[r2SCAN] NaNO3 (P-62c): electronic permittivity = 2.05, lowest optical vibration at Γ = -65 cm⁻¹, highest vibration at Γ, with the longitudinal shift = 1492 cm⁻¹
[HSE06] C4N4Na2Pd (I-4, tetragonal): electronic permittivity = 2.26, lowest optical vibration at Γ = 72 cm⁻¹, highest vibration at Γ, with the longitudinal shift = 2270 cm⁻¹